NaLaSn2O6 (space group Imm2) (at 12 GPa) was studied in PBE, where its enthalpy relative to the P4/mmm structure equals -58.37 meV/atom.
Within revTPSS, Pb2ZrTiO6 (space group P4/mmm) (at 5 GPa, started as Cmmm) is found to have an enthalpy relative to the P4/mmm structure of 0.000 meV/atom.
Within PBE, Ba2ZrSnO6 (space group Fm-3m) (at 8 GPa) (remark: doubtful: it includes the strain energy of another functional's geometry) is found to have an enthalpy relative to the P4/mmm structure of -7.99 meV/atom.